First-principles data

We ran DD-RSH-CAM on the Ti_i defect in As2Se3 in C2/m (remark: a lower state may be missing; the guest may have taken a host atom's site; less sure for a partly filled d or f shell; this method missed its lab check) and found that its transition level above valence band (+3/+2) is 0.70 eV and its transition level below conduction band (+3/+2) is 0.23 eV. We ran rev-vdW-DF2//r2SCAN+rVV10 on the reaction Mo(CO)6 → Mo(CO)5* + CO* at a full inhibitor layer of bis(dimethylamino)dimethylsilane (bound by SiMe2(NMe2)2 → SiC4H12N* + C2H6N*; 1.3 per nm²) on clean W(110) (1.48 nm² cell) (remark: not checked against measurements; other bonds change too; the inhibitors move aside, over an unknown barrier; the top may be a constrained point on the way into the layer) and found that its transition-state energy (relative to the separated reactants) is 0.12 eV and its shift of the transition-state energy by the inhibitor (inhibited less uninhibited surface, each at its best site) is 4.97 eV. When TaN in P-6m2 (WC-type structure, under a constant hydrostatic pressure of 4 GPa, in tension along [0001], other stresses relaxed, stress and strain counted from the hydrostatic state) is calculated with RPBE (remark: past the first instability in r2SCAN), the true tensile stress (at 32.5% tensile strain) is 110.3 GPa, the true tensile stress (at 35% tensile strain) is 108.7 GPa and the true tensile stress (at 37.5% tensile strain) is 105.9 GPa. When the cleavage of chain-like *C6 into *CCCC and *C2 on the (110) facet of Mo (chain-C6: a chain of bare carbon atoms) is calculated with harmonic transition-state theory on rev-vdW-DF2 (remark: this method missed its lab check on barriers), the log10 of the forward rate constant in s⁻¹ (200 °C) is 6.9, the log10 of the forward rate constant in s⁻¹ (300 °C) is 8.0, the log10 of the forward rate constant in s⁻¹ (400 °C) is 8.9 and the log10 of the backward rate constant in s⁻¹ (300 °C, per site at unit coverages) is 0.1. When a surface Al atom (bonded to 3 O, and to O of the adsorbate; 0.5 Å above the adsorbate-free surface's top heavy atom) beside intact adsorbed CF3COOH on Al2O3(0001) (α phase, clean surface) (coverage 0.73 per nm²) is calculated with PBEsol ΔSCF on r2SCAN+rVV10 geometries (remark: its lab check passed, but had no case like this; at best metastable, as a reacted form is lower; a bond of the surface opens), the core-level Al 2p3/2 binding-energy shift (relative to the substrate's own line) is 0.08 eV. We ran B2GP-PLYP-D3(BJ)//ωB97X-D3(BJ) on the gas-phase ion-pair formation e⁻ + FeH(CO) → FeH⁻ + CO⁺ + e⁻ (remark: not checked against measurements; spin-contaminated) and found that its thermochemical threshold energy at 0 K is 15.11 eV. We ran HSE06 (partly with r2SCAN force constants) + T-matrix and Boltzmann transport on the C_Be defect in bromellite (BeO) (charge -4, C relaxed off the site, like an interstitial beside a vacancy, no free-carrier scattering, 1e20 defects/cm³, averaged over directions) (remark: the same calculation in r2SCAN missed its lab check on dopants that give free carriers; the defect's scattering is probably a little low) and found that its lattice thermal conductivity at 200 K is 121 W/(m K), its lattice thermal conductivity at 400 K is 84.2 W/(m K) and its lattice thermal conductivity at 600 K is 68.6 W/(m K). When an S atom (bonded to 3 O and C) of intact adsorbed MeSO3H on O(2×2)/Ru(0001) surface with hcp-site O at 1/4 ML coverage (coverage 0.99 per nm²) is calculated with RPBE ΔSCF on r2SCAN+rVV10 geometries (remark: not checked against measurements; at best metastable, as a reacted form is lower), the core-level S 2p3/2 binding-energy shift (relative to S bonded to 3 O and C in gaseous MeSO3H, after adding the adsorbate-free surface's work function) is -1.35 eV.